Calculated properties

## LiAgPtCl6 (P-31c)
r²SCAN results
formation energy: -0.98 eV/atom

## Pb2NpS4 (Pbam)
r²SCAN+rVV10 results
computed band gap: 0.71 eV

## Rb7Cu3O8 (P1)
r²SCAN results
energy above hull: 8 meV/atom
cohesive energy: 3.36 eV/atom
density: 4.34 g/cm³

## Ca3Zn8 (Immm)
r²SCAN results
mean Bader basin volume (Ca): 14.7 Å³
mean Bader basin volume (Zn): 22.4 Å³

## NaMnPaN3 (C2/m)
HSE results
computed least direct gap: 1.52 eV
computed band gap with spin-orbit coupling: 1.37 eV

## CaSc3(BO3)4 (R32)
r²SCAN results
log moment slope with log volume: 0.19
hydrostatic bulk modulus: 134 GPa

## Pt2CoGe (Fmmm)
r²SCAN results
volume: 14.1 Å³/atom

## Ca3Pd8Zn (R3m)
r²SCAN results
permittivity at 633 nm (ε1): -6.5
permittivity at 633 nm (ε2): 15

## Ca2CoRh2Ir2B4 (Fmmm)
r²SCAN results
absorption of a small sphere in water (400 to 700 nm): 16 μm²/μm³
absorption of a small sphere in water (700 to 1350 nm): 4.3 μm²/μm³

## TaPtCuZn (F-43m)
r²SCAN results
colour CIELAB (L*): 80
colour CIELAB (a*): -6
colour CIELAB (b*): 9
colour CIELAB (C*): 11

## Zr5O2 (C2/c)
r²SCAN results
absorption of a small sphere in water (400 to 700 nm): 14 μm²/μm³
absorption of a small sphere in water (700 to 1350 nm): 5.0 μm²/μm³

## MgCd3(CO3)4 (R-3)
r²SCAN results
hole mass (in the ab plane): 2.4 m_e